First-principles data

compound & space group & functional & result \\
\hline
AgRhS2 & P2_1/m, monoclinic & DFT-HSE06 & computed least direct gap 1.95 eV; computed band gap with spin-orbit coupling 1.65 eV \\
Y2Ir2Si & Immm & DFT-r2SCAN & shear modulus 40 GPa; Young's modulus 109 GPa \\